Computed values

Crystal, Symmetry, Theory, Remark, Enthalpy of formation [eV per atom]
RuNi3Si8, Pm-3m, DFT-HSE06, doubtful: it includes the strain energy of another functional's geometry, -0.42
BaO₉Sr₂Zr₃, P4/mmm, DFT-PBEsol, -, -3.34
Al₄Ga₂P₃Sb₃, P3m1, PET-MAD-S 1.6 (machine-learned potential), -, -0.34
HgS₂Zn, P3m1, DFT-HSE06, -, -0.58